Calculated properties

Ru(0001), with a quarter layer of O in hcp hollows (2×2), surface Ru atom (bonded to 9 Ru, and to I and Ti of the adsorbate; 1.2 Å below the adsorbate-free surface's top heavy atom) beside reacted TiI4 (split into ITi (on O and Ru) and 3 × I (on Ru)), coverage 0.99 per nm²
functional: r²SCAN+rVV10
remark: other products may be lower
shortest bond length Ru-Ru: 2.59 Å
longest bond length Ru-Ru: 2.76 Å
bond length Ru-I (to the adsorbate): 2.68 Å
bond length Ru-Ti (to the adsorbate): 3.03 Å